First-principles data

amorphous InGaZnO$_{4}$, In atom (with a share of the trapped electrons; neighbours O at 2.04, 2.20, 2.23 and 2.37 Å; nearest metal Zn at 2.94 Å; 2.05 Å from the defect) at an O vacancy holding one H (charge -1; as H on metal; the missing O was bonded to 3 In and 1 Zn; nearest metals In at 1.7 Å, Zn at 1.7 Å, In at 2.1 Å, In at 2.5 Å and Ga at 3.6 Å); LAK ΔSCF on r2SCAN geometries (remark: not checked against measurements; a learned potential made the glass; it may ionize in a larger cell; metals trap two of the electrons, and in HSE06 such forms are almost never as stable as charge +1; without the cell's charged background, about 0.2 eV higher per unit of positive charge); indium 3d core-level binding energy minus its mean value in the film without defects -0.81 eV
amorphous 10:1:1 indium-gallium-zinc oxide, In atom (with a share of the trapped electrons; neighbours O at 2.16, 2.17, 2.25, 2.30 and 2.39 Å; nearest metal In at 2.89 Å; 4.62 Å from the defect) at interstitial H (charge -1; as a hydroxyl; nearest metals Ga at 2.5 Å, In at 2.7 Å, In at 2.9 Å, In at 2.9 Å and In at 2.9 Å); LAK ΔSCF on r2SCAN geometries (remark: not checked against measurements; a learned potential made the glass; metals trap two of the electrons, and in HSE06 such forms are almost never as stable as charge +1; without the cell's charged background, about 0.2 eV higher per unit of positive charge); indium 3d core-level binding energy minus its mean value in the film without defects -0.16 eV
amorphous In-Ga-Zn oxide (In:Ga:Zn = 4:1:1), In atom (with a share of the trapped electrons; neighbours O at 2.18, 2.22, 2.24 and 2.45 Å; nearest metal Ga at 2.68 Å; 1.72 Å from the defect) at an O vacancy holding one H (charge -1; as H on metal; the missing O was bonded to 1 In and 2 Ga; nearest metals Ga at 1.6 Å, In at 1.7 Å, Ga at 2.1 Å, In at 3.5 Å and In at 3.6 Å); LAK ΔSCF on r2SCAN geometries (remark: not checked against measurements; a learned potential made the glass; it may ionize in a larger cell; metals trap two of the electrons, and in HSE06 such forms are almost never as stable as charge +1; without the cell's charged background, about 0.2 eV higher per unit of positive charge); indium 3d core-level binding energy minus its mean value in the film without defects -0.30 eV
amorphous In-Zn oxide (In:Zn = 2:1), In atom (neighbours O at 2.15, 2.16, 2.26, 2.26, 2.29 and 2.35 Å; nearest metal In at 3.12 Å), defect-free, quenched sample 5; HSE06 ΔSCF on r2SCAN geometries (remark: not checked against measurements; a learned potential made the glass); indium 3d core-level binding energy minus its mean value in the film without defects 0.16 eV
amorphous 5:1:6 indium-gallium-zinc oxide, In atom (neighbours O at 2.12, 2.17, 2.18 and 2.20 Å; H at 1.86 Å; nearest metal Zn at 3.17 Å; 1.86 Å from the defect) at an O vacancy with one H 2.0 Å away (charge -1; as H on metal; the missing O was bonded to 1 In, 1 Ga and 1 Zn; the metals nearest to the vacant site are Zn at 1.6 Å, Ga at 1.7 Å, In at 2.3 Å, Zn at 3.4 Å and In at 3.4 Å); r2SCAN ΔSCF (remark: not checked against measurements; a learned potential made the glass; it may ionize in a larger cell; metals trap two of the electrons, and in HSE06 such forms are almost never as stable as charge +1; without the cell's charged background, about 0.2 eV higher per unit of positive charge); indium 3d core-level binding energy minus its mean value in the film without defects -0.04 eV
amorphous indium gallium oxide with an atomic In:Ga ratio of 1:2, In atom (neighbours O at 2.06, 2.11, 2.13, 2.15 and 2.22 Å; nearest metal Ga at 2.99 Å), defect-free, melt-quenched sample 5; LAK ΔSCF on r2SCAN geometries (remark: not checked against measurements; a learned potential made the glass); indium 3d core-level binding energy minus its mean value in the film without defects 0.24 eV
amorphous indium zinc oxide with an atomic In:Zn ratio of 5:1, In atom (with a share of the trapped electrons; neighbours O at 2.14, 2.18, 2.26 and 2.28 Å; nearest metal In at 2.90 Å; 1.95 Å from the defect) at an O vacancy (charge 0; the missing O was bonded to 4 In; nearest metals In at 1.9 Å, In at 1.9 Å, In at 2.3 Å, In at 2.4 Å and In at 3.8 Å); HSE06 ΔSCF on r2SCAN geometries (remark: not checked against measurements; a learned potential made the glass; it may ionize in a larger cell); indium 3d core-level binding energy minus its mean value in the film without defects -0.16 eV
zinc-blende InP in F-43m, Se on P's site next to a vacancy of In, charge -2, atom: In with 3 P at 2.55 to 2.56 Å and 1 Se at 2.65 Å, 2.6 Å from the defect; r2SCAN ΔSCF (remark: such values missed their lab check, which had only other elements; one k-point can split like atoms by about 0.3 eV); In 3d binding energy shift with respect to the pristine bulk -0.23 eV; initial-state contribution to the In 3d core-level shift relative to the perfect crystal -0.26 eV; ΔE$_{B}$(In 3d) due to final-state effects (vs. the pristine host) 0.03 eV
amorphous In-Ga-Zn oxide (In:Ga:Zn = 2:1:2), In atom (neighbours O at 2.18, 2.18, 2.19 and 2.22 Å; H at 1.89 and 2.10 Å; nearest metal Zn at 3.00 Å; 1.89 Å from the defect) at an O vacancy holding two H (charge 0; as two H on metals; the missing O was bonded to 3 In and 1 Zn; nearest metals In at 2.0 Å, Zn at 2.1 Å, In at 2.2 Å, In at 2.3 Å and Zn at 3.6 Å); HSE06 ΔSCF on r2SCAN geometries (remark: not checked against measurements; a learned potential made the glass); indium 3d core-level binding energy minus its mean value in the film without defects 0.14 eV
amorphous In$_{2}$O$_{3}$, In atom (with a share of the trapped electrons; neighbours O at 2.06, 2.24, 2.24 and 2.38 Å; nearest metal In at 3.19 Å; 3.72 Å from the defect) at interstitial H (charge -1; as a hydroxyl; nearest metals In at 2.6 Å, In at 2.7 Å, In at 2.7 Å, In at 2.8 Å and In at 2.9 Å); HSE06 ΔSCF on r2SCAN geometries (remark: not checked against measurements; a learned potential made the glass; it may ionize in a larger cell; metals trap two of the electrons, and in HSE06 such forms are almost never as stable as charge +1; includes a lasting rearrangement of the glass; without the cell's charged background, about 0.2 eV higher per unit of positive charge); indium 3d core-level binding energy minus its mean value in the film without defects -0.57 eV
amorphous indium gallium oxide with an atomic In:Ga ratio of 2:1, In atom (neighbours O at 2.11, 2.16, 2.32, 2.33 and 2.38 Å; H at 1.85 Å; nearest metal In at 3.28 Å; 1.85 Å from the defect) at interstitial H (charge -1; as H on metal; nearest metals In at 1.8 Å, In at 2.0 Å, In at 2.1 Å, Ga at 3.2 Å and In at 3.5 Å); LAK ΔSCF on r2SCAN geometries (remark: not checked against measurements; a learned potential made the glass; usually not the lowest form at this charge; without the cell's charged background, about 0.2 eV higher per unit of positive charge); indium 3d core-level binding energy minus its mean value in the film without defects 0.13 eV
amorphous indium zinc oxide with an atomic In:Zn ratio of 1:2, In atom (with a share of the trapped electrons; neighbours O at 2.18, 2.21, 2.22 and 2.35 Å; nearest metal Zn at 2.65 Å; 1.7 Å from the defect) at an O vacancy (charge 0; the missing O was bonded to 2 In and 2 Zn; nearest metals In at 1.7 Å, Zn at 2.1 Å, Zn at 2.4 Å, In at 2.6 Å and Zn at 3.2 Å); HSE06 ΔSCF on r2SCAN geometries (remark: not checked against measurements; a learned potential made the glass; it may ionize in a larger cell); indium 3d core-level binding energy minus its mean value in the film without defects -0.36 eV
amorphous 2:1:3 indium-gallium-zinc oxide, metal with a share of the trapped electrons at an O vacancy (charge 0); LAK ΔSCF on r2SCAN geometries (remark: not checked against measurements; a learned potential made the glass; some sites may ionize in a larger cell; some sites include a lasting rearrangement of the glass); avg. ΔBE(In 3d) (24 In sites, vs. mean In BE of the defect-free film) -0.43 eV; In 3d XPS binding-energy shift from the element's average in the defect-free film (lowest of 24 sites occupied by In) -0.77 eV; In 3d core-level binding energy shift relative to the In average in the defect-free film (maximum over 24 sites where the atom is In) 0.03 eV; 1σ scatter in ΔE$_{B}$(In 3d) over 24 sites where the atom is In 0.24 eV; average In 3d binding energy shift of the 4 In atoms coordinated by 3 O, with respect to the In average in the defect-free film -0.38 eV; average In 3d binding energy shift of the 15 In atoms coordinated by 4 O, with respect to the In average in the defect-free film -0.40 eV
amorphous 2:3:1 indium-gallium-zinc oxide, In atom (with a share of the trapped electrons; neighbours O at 2.09, 2.24 and 2.26 Å; nearest metal Zn at 2.54 Å; 1.81 Å from the defect) at an O vacancy (charge 0; the missing O was bonded to 2 In, 1 Ga and 1 Zn; nearest metals Zn at 1.4 Å, In at 1.8 Å, In at 2.3 Å, Ga at 2.7 Å and Ga at 3.8 Å); HSE06 ΔSCF on r2SCAN geometries (remark: not checked against measurements; a learned potential made the glass); indium 3d core-level binding energy minus its mean value in the film without defects -0.44 eV
amorphous In-Ga oxide (In:Ga = 3:1), In atom (with a share of the trapped electrons; neighbours O at 2.10, 2.16, 2.17, 2.23 and 2.36 Å; nearest metal In at 3.21 Å; 2.29 Å from the defect) at an O vacancy (charge 0; the missing O was bonded to 4 In; nearest metals In at 1.7 Å, In at 2.3 Å, In at 2.6 Å, In at 2.7 Å and Ga at 2.9 Å); LAK ΔSCF on r2SCAN geometries (remark: not checked against measurements; a learned potential made the glass; it may ionize in a larger cell); indium 3d core-level binding energy minus its mean value in the film without defects -0.31 eV
bilayer of a-HfO$_{2}$ on top of a-InGa$_{3}$Zn$_{2}$O$_{8}$, In atom (bonded to 5 O at 2.07 to 2.33 Å; 2.9 Å from the defect's centre; 2.2 Å into the amorphous InGa3Zn2O8 from the interface) at a Ga vacancy with added 2 H (charge -1; 2.9 Å into the amorphous InGa3Zn2O8 from the interface) in a stack; r2SCAN ΔSCF on HSE06 geometries (remark: atoms' shifts narrowly missed their lab check; one small model of the interface; includes a wider rearrangement of the stack); ΔE$_{B}$(In 3d) referenced to the average line position inside the a-InGa$_{3}$Zn$_{2}$O$_{8}$ layer without the defect -0.02 eV
amorphous In-Ga oxide (In:Ga = 1:1), In atom (with a share of the trapped electrons; neighbours O at 2.18, 2.22, 2.31, 2.40 and 2.51 Å; nearest metal Ga at 2.86 Å; 1.98 Å from the defect) at an O vacancy with one H 2.1 Å away (charge -1; as H on metal; the missing O was bonded to 2 In and 1 Ga; the metals nearest to the vacant site are Ga at 1.6 Å, In at 2.0 Å, In at 2.2 Å, In at 3.7 Å and Ga at 3.7 Å); r2SCAN ΔSCF (remark: not checked against measurements; a learned potential made the glass; it may ionize in a larger cell; metals trap two of the electrons, and in HSE06 such forms are almost never as stable as charge +1; without the cell's charged background, about 0.2 eV higher per unit of positive charge); indium 3d core-level binding energy minus its mean value in the film without defects -0.23 eV